Simulation summary

r2SCAN+rVV10 predicts that the (213) tetragonal InSn2Sb surface (I-42d) has an E_surf of 0.64 J/m².